First-principles data

- two-atom system of uncharged Sc and Tc in free space, spin-polarized (unrestricted), lowest state found: scalar-relativistic r2SCAN expectation value of S² (0.25 Å apart) 2.04, expectation value of S² (0.3 Å apart) 2.05, expectation value of S² (0.35 Å apart) 6.01, expectation value of S² (0.4 Å apart) 6.01, expectation value of S² (0.45 Å apart) 0.00, expectation value of S² (0.5 Å apart) 0.00